Calculated properties

crystal, case, functional, remark, result
nitrogen vacancy near the Si3N4/Si(001) interface, "site in the amorphous Si3N4 film, 0.3 Å off interface 1, CN = 3 (Si)", HISS, one site in one model; the carrier is trapped on other atoms nearby; the defect moves or rebonds away from this site; not converged with the cell's size; the same calculation in HSE06 missed its lab check, (0/-1) charge transition level above the Si VBM 0.71 eV
single Si vacancy in the near-interface region of SiO2 on (110)-oriented Si, "4.7 Å on the Si side of interface 1, site bonded to 4 Si atoms", HSE06, one site in one model; this method missed its lab check, "(0/-1) charge transition level above the Si VBM 0.74 eV; separation of the Si conduction-band bottom from the 0/-1 charge-state transition level, E_CBM − ε 0.38 eV; (0/-1) charge transition level above the a-SiO2 VBM 4.29 eV; depth of the (0/-1) defect level below the conduction band edge of amorphous SiO2 3.19 eV; (-1/-2) charge transition level above the Si VBM 1.03 eV; separation of the Si conduction-band bottom from the -1/-2 charge-state transition level, E_CBM − ε 0.10 eV"
a Si dangling bond (backed by two Si and one O) near the interface of HfO2/SiO2 on Si(001), "0.6 Å into the Si from interface 1, the upper (001) face of Si against SiO2", r2SCAN, one site in one model; the same calculation in HSE06 failed its lab check, (+1/0) charge transition level above the Si VBM 0.11 eV
an N dangling bond (backed by two Si) near the interface of Si4O5N2 on Si(001), 4.5 Å into the amorphous Si4O5N2 from interface 2, HISS, one site in one model; one charge is only metastable; the same calculation in HSE06 missed its lab check, (0/-1) charge transition level above the Si VBM -0.05 eV